According to rev-vdW-DF2, the band of the rock of CH3 bonded to Si (mixed with the antisymmetric Si-C stretch of CH3 bonded to Si; the 2nd highest in wavenumber of 3 such; 2 modes per cell) at the reacting site after the step SiMe3(NMe2) → SiMe3* + NMe2* on W(110), with half a layer of O in threefold hollows (2×1) (1.1 nm² cell) (remark: such values missed their lab check in r2SCAN+rVV10; the product may have lower forms) has an intensity-weighted band center in the harmonic approximation of 743 cm^-1.

At the detailed balance with unit sticking on RPBE//rev-vdW-DF2 level, AlF/Ni₂Al₃(10-11) (Al-terminated) (remark: the same calculation in rev-vdW-DF2 missed its lab check on binding energies) shows a lg(k_des/s⁻¹) at T = 200 °C of -4.6, a lg(k_des/s⁻¹) at T = 300 °C of -1.1 and a lg(k_des/s⁻¹) at T = 400 °C of 1.4.

At the r2SCAN on PBEsol geometries level, anti-site disordering in Al₃Y (space group P6₃/mmc) (S_LRO = 0.00, versus 1 for the ordered crystal and 0 for random site occupancy) (remark: the lattice partly rebuilt itself on relaxing; a cell changed shape, which a film might not allow) shows a DOS at EF of 0.47 states/(eV atom) and a per-atom energy increase over the pristine crystal of 0.221 eV per atom.

At the PBEsol + Landauer transport level, Zn at the (11-21)[1-100] symmetric tilt grain boundary in hcp Ru (substituting for Ru, 4.77 solute atoms per nm²) (remark: the same calculation in r2SCAN missed its lab check on pure metals' clean boundaries; the solute changed the boundary's structure; may not be converged) shows an excess specific resistance relative to the clean boundary of 0.229 fΩ m², an area-specific resistance of 0.627 fΩ m², a mean electron reflection probability of 49.5 % and a G/A (Landauer) of 0.7901 ×10¹⁵ S/m².

According to r²SCAN, an O atom (bonded to 3 In at 2.04 to 2.31 Å) in amorphous InGaO_x (In/Ga = 2/1) (quenched structure 3, no defects) (remark: such values missed their lab check; a learned potential made the glass) has a ¹⁷O quadrupole coupling constant (C_Q) of 5.53 MHz and an electric field gradient asymmetry parameter of 0.52.

At the RPBE level, Ru substituting for Ni at the Σ3 (111)[1-10] symmetric tilt grain boundary in CsCl-type NiAl (solute concentration per unit boundary area: 1.76 nm⁻²) (remark: not checked against measurements) shows a segregation energy from the same sort of site in bulk NiAl (negative if bound) at the most stable site of -0.13 eV.

At the rev-vdW-DF2 level, the reaction Ta(NH2)Cp(CO)2* → Ta(NH2)Cp(CO)* + CO* on N-terminated ε-TaN(10-11) (remark: this method missed its lab check) shows a forward barrier Ea,fwd, referenced to the adsorbed reactant of 0.34 eV.

According to r²SCAN, bulk GaN (P63mc) in which fluorine occupies 2.78% of the nitrogen positions (impurity density 1.2×10²¹ cm⁻³) (q = 0 dopants in a periodic supercell, undoped-host r2SCAN lattice parameters, site symmetry Cs, scalar-relativistic) (remark: not checked against measurements; another form is close in energy, and other methods may prefer it) has a VBM shift upon doping, with host-core alignment of -0.073 eV, a retained spectral weight at the valence band maximum (VBM) of 91 % and a F contribution to the valence band maximum of 0.3 %.